Calculated properties

gaseous CrI3⁻, quintet, anion of: chromium triiodide; ωB97X-D3(BJ); center-to-ligand d_min(Cr–I): 2.589 Å; longest centre–ligand distance r_max(Cr–I): 2.609 Å; θ_min(I–Cr–I): 110 degrees; widest angle at chromium between two Cr–I bonds: 139 degrees